Crystal  Case  Theory  Remark  Barrier height from the separately adsorbed reactants [eV]
formation of Ir(CH₃C(O)CC(CH₃)O)(acac)2* + OH* from Ir(acac)3* + O* over Ir(111)  acac: acetylacetonate  r2SCAN+rVV10//rev-vdW-DF2  the same calculation in rev-vdW-DF2 missed its lab check; the barrier may be far too high, as the path may not begin at the reactant's lowest pose  1.59
the reaction CCH2CH2CCCHCHC* + O* → CCHCH2CCCHCHC* + OH* on Ru(0001)  -  RPBE//rev-vdW-DF2  -  1.75
the reaction MoF2* + H* → MoF* + HF* on Si-terminated Mo3Si(110)  -  RPBE//rev-vdW-DF2  the saddle is only one stage's, and another may be higher; DFT didn't follow the whole path  1.08
*CH₃CH + *O → *CH₃C + *OH on Mo(321)  -  r2SCAN+rVV10//rev-vdW-DF2  the same calculation in rev-vdW-DF2 missed its lab check  1.10
the reaction CH2CH(CH)O* + O* → CH2CH(C)O* + OH* on Rh(211)  -  RPBE//rev-vdW-DF2  -  1.52
the reaction Si2H6* + Cl* → SiH3SiH2* + HCl* on Si-terminated NiSi2(111)  -  optB88-vdW//rev-vdW-DF2  the same calculation in rev-vdW-DF2 missed its lab check  1.50
reaction SiH4* + F* → SiH3* + HF* on Mo/Si-terminated tetragonal MoSi2(110)  -  rev-vdW-DF2  this method missed its lab check  1.11
the reaction Al(CH3)2Cl2* + Rh(CO)2* → Rh(CH3)(CO)2* + Al(CH3)Cl2* on Al/Rh-terminated RhAl(110)  -  RPBE//rev-vdW-DF2  the saddle is only one stage's, and another may be higher; DFT didn't follow the whole path; the saddle is mainly another motion than the bond's breaking  0.94